[r²SCAN+rVV10] clean Si(001)-2x1, reaction H2S(g) → SH* + H* (dissociative adsorption) at neighbouring atoms of two dimers in one row (bare Si and bare Si), 2.36 nm² cell (remark: not checked against measurements): adsorption energy of the reactant before it reacts (negative values mean binding) = -1.01 eV
[HSE06-D3(BJ)//r²SCAN+rVV10 with a CCSD(T) cluster correction] α-cristobalite SiO2(101) with 4.9 single silanols per nm², etch step (*O)SiF3 + FNO(g) → *ONO + SiF4(g) (FNO breaking the last Si-O back bond; once the site has reacted with 2 HF), 1.63 nm² cell (remark: not checked against measurements): ΔE_ads prior to reaction (< 0 when bound) = -0.47 eV, E_rxn (non-interacting products minus non-interacting reactants) = -0.01 eV, ΔE_rxn from isolated reactants to adsorbed products (before desorption) = -0.23 eV, desorption energy E_des of the volatile product = 0.21 eV
[rev-vdW-DF2//r²SCAN+rVV10] bromine-passivated Ge(100)-2×1 surface with one bromine atom on each dimer atom, etch step (*Ge)2(*GeBr)GeBr + H2O(g) → (*Ge)2(*GeBr)Ge(OH) + HBr(g) (H2O replacing Br), 1.28 nm² cell (remark: not checked against measurements): ΔE_ads prior to reaction (< 0 when bound) = -0.46 eV, E_rxn (non-interacting products minus non-interacting reactants) = 0.72 eV, ΔE_rxn from isolated reactants to adsorbed products (before desorption) = 0.43 eV, desorption energy E_des of the volatile product = 0.29 eV
[RPBE//r²SCAN+rVV10] (0001)-oriented beta-Si3N4 with surface concentrations of 6.0 NH2/nm2 and 6.0 NH/nm2, reaction N-H* + Al(iBu)3 → N-Al(iBu)2* + isobutane (first ligand exchange), 1.50 nm² cell (remark: not checked against measurements): ΔE_ads of the pre-reaction complex (negative when bound) = 0.09 eV, E_rxn (non-interacting reactants to non-interacting products) = -0.82 eV, reaction energy at the best site found, after byproduct desorption and relative to the separated reactants = -0.77 eV, E(adsorbed products before desorption) − E(separated reactants) = -0.39 eV, desorption energy of the gaseous byproduct = -0.43 eV
[r²SCAN+rVV10] otherwise H-covered Ge(001)-2×1, reaction Ge2H6(g) → GeH3* + GeH3* (dissociative adsorption; GeH3 goes to the Ge atom and GeH3 to the Ga atom) at the two atoms of one dimer (bare Ge and bare Ga), 2.56 nm² cell (remark: not checked against measurements): adsorption energy of the reactant before it reacts (negative values mean binding) = -0.55 eV, reaction energy from separated reactants to product = -1.20 eV
[rev-vdW-DF2//r²SCAN+rVV10] ZnF2(110), ligand transfer F* + AlCl(CH3)2 → CH3* + AlFCl(CH3), which hands CH3 to a top Zn atom (originally bonded to 5 F; already with 1 CH3 in place of as many F), 1.65 nm² cell (remark: not checked against measurements): ΔE_ads before reaction (negative if bound) = -1.90 eV, energy of reaction from the isolated reactants to the adsorbed products, without desorption = -1.18 eV
[rev-vdW-DF2//r²SCAN+rVV10] hydroxylated rutile SnO2(110) with 4.7 terminal OH and 4.7 μ-OH per nm², reaction OH* + MeOH → OMe* + H2O (surface group's replacement), 1.29 nm² cell (remark: not checked against measurements; sensitive to the slab's thickness): adsorption energy of the reactant before it reacts (negative values mean binding) = -0.65 eV, reaction energy with both reactants and products at infinite separation = -0.01 eV
[RPBE//r²SCAN+rVV10] otherwise adsorbate-free InSb(110) surface, reaction AsH3(g) + CH3* → AsH2* + CH4(g) (exchange with a surface group; the molecule's H atom bonds to the surface group's C atom, and the rest of the molecule stays on the surface) at a surface In atom, a neighbouring Sb bears H, 1.80 nm² cell (remark: not checked against measurements): adsorption energy of the reactant before it reacts (negative values mean binding) = -0.01 eV, reaction energy with both reactants and products at infinite separation = -0.86 eV, energy of reaction from isolated reactants to adsorbed products, before any product desorbs = -0.72 eV, desorption energy E_des (gaseous product) = -0.13 eV
[rev-vdW-DF2//r²SCAN+rVV10] non-crystalline Si2N2O with functional groups at areal densities of 1.7 nm⁻² (NH2), 3.4 nm⁻² (OH) and 3.4 nm⁻² (NH), etch step (*N)(*O)2Si(OH) + H2O(g) → (*N)(*O)Si(OH)2 + *OH (H2O breaking the Si-O back bond), at the Si that starts bonded to O at 1.62, O at 1.63, O at 1.63 and N at 1.71 Å, whose 1.63 Å bond breaks, 1.18 nm² cell (remark: not checked against measurements; one patch of a glass that a learned potential made; one site of one small amorphous model; the surface is metastable, as it has a lower form): ΔE_ads prior to reaction (< 0 when bound) = -0.95 eV, ΔE_rxn (separated reactants → product, best site found) = -0.22 eV
[r²SCAN+rVV10] OH-terminated α-Al2O3(0001) with a bridging-OH coverage of 15.3 per nm², reaction O-H* + Ta(NtBu)(NEt2)3 → O-Ta(NtBu)(NEt2)2* + HNEt2 (first ligand exchange), 1.37 nm² cell (remark: not checked against measurements): adsorption energy of the reactant before it reacts (negative values mean binding) = -1.26 eV, reaction energy with both reactants and products at infinite separation = -0.89 eV, E(separated products, best site found) − E(separated reactants) = -1.86 eV, energy of reaction from isolated reactants to adsorbed products, before any product desorbs = -0.29 eV
[r²SCAN+rVV10] clean AlN(000-1)-(2×2) with Al adatoms, reaction PH3(g) → PH2* + H* (dissociative adsorption; PH2 goes to the Al adatom and H to the N rest atom) at an adatom and the nearest rest atom (bare Al and bare N), 1.00 nm² cell (remark: not checked against measurements): adsorption energy of the reactant before it reacts (negative values mean binding) = -1.18 eV, reaction energy from separated reactants to product = -3.02 eV
[RPBE//r²SCAN+rVV10] chlorinated monoclinic HfO2(-111), with 9.2 Cl per nm², ligand transfer Cl* + Si(CH3)3(NMe2) → NMe2* + SiCl(CH3)3, which hands NMe2 to a top Hf atom (originally bonded to 4 O and 3 Cl), 1.31 nm² cell (remark: not checked against measurements; includes the strain of a crowded layer): ΔE_ads before reaction (negative if bound) = 0.29 eV, reaction energy from the separated reactants to the separated products, in the surface's lowest form found = 0.77 eV
[RPBE//r²SCAN+rVV10] fivefold site of ScF3(100), ligand transfer F* + AlCl(CH3)2 → CH3* + AlFCl(CH3), which hands CH3 to a top Sc atom (originally bonded to 5 F; already with 2 CH3 in place of as many F), 1.62 nm² cell (remark: not checked against measurements): ΔE_ads before reaction (negative if bound) = -0.98 eV
[rev-vdW-DF2//r²SCAN+rVV10] AlF3 in amorphous form, ligand transfer F* + Hacac → acac* + HF, which hands acac to a top Al atom (originally bonded to 5 F), 1.39 nm² cell (remark: not checked against measurements; one site of one small amorphous model): ΔE_ads before reaction (negative if bound) = -1.93 eV, energy of reaction from the isolated reactants to the adsorbed products, without desorption = -0.98 eV, reaction energy from the separated reactants to the separated products, in the surface's lowest form found = -0.38 eV
[RPBE//r²SCAN+rVV10] bare GaAs(110), reaction SbH3(g) → SbH2* + H* (dissociative adsorption; SbH2 goes to the Ga atom and H to the As atom) at two bonded surface atoms (bare Ga and bare As), 1.35 nm² cell (remark: not checked against measurements): adsorption energy of the reactant before it reacts (negative values mean binding) = -0.02 eV, reaction energy from separated reactants to product = 0.24 eV, reaction energy ΔE, separated reactants → product, at the most favorable site found = -0.25 eV
[HSE06-D3(BJ)//r²SCAN+rVV10 with a ωB97M-V cluster correction] (2×1) Si0.5Ge0.5(100) with one hydrogen atom chemisorbed on each atom of the surface dimers, etch step (*Ge)(*Si)(*SiH)GeH + HCl(g) → (*Ge)(*Si)GeHCl + *SiH2 (HCl breaking the Ge-Si dimer bond), at the Ge that starts bonded to H at 1.54, Si at 2.40, Si at 2.46 and Ge at 2.44 Å, whose 2.46 Å bond breaks, 1.22 nm² cell (remark: not checked against measurements; one random arrangement of the alloy): ΔE_ads prior to reaction (< 0 when bound) = -0.21 eV, product energy relative to the separated reactants = -0.74 eV